Calculated properties

compound  system  method  remark  co-adsorption energy of both molecules before reaction (negative if bound) [eV]  reaction energy (from the separated reactants to the separated products) [eV]  reaction energy (from the separated reactants to the adsorbed products, before desorption) [eV]  desorption energy of both gaseous products [eV]
α-cristobalite SiO2(101) at a single-silanol coverage of 4.9 groups/nm²  etch step (*O)SiF3 + H2O(g) + H2O(g) → *OH + H2O(g) + SiF3(OH)(g) (H2O breaking the last Si-O back bond, with a second H2O as the proton's relay; once the site has reacted with 2 HF), A_cell = 1.63 nm²  HSE06-D3(BJ)//r²SCAN+rVV10  not checked against measurements  -1.39  0.22  -0.94  1.16